First-principles data

[rev-vdW-DF2] breakdown of Zn(C₂H₅)₂* into Zn(C₂H₅)* and C₂H₅* on an Ru(0001) surface carrying a preadsorbed F layer of 11.8 atoms per nm², A = 1.02 nm² (remark: this method missed its lab check on clean surfaces' barriers; only an estimate, as no saddle converged; a reactant or product has no intact minimum; the clean surface's value is doubtful; it binds differently on the clean surface): coverage-induced shift of the transition-state energy from its clean-surface value, both relative to the gas phase = -0.65 eV